{"compound": "Mg(O2)2", "space_group": "I4/mmm", "method": "r2SCAN+rVV10", "formation energy [eV per atom]": -0.94}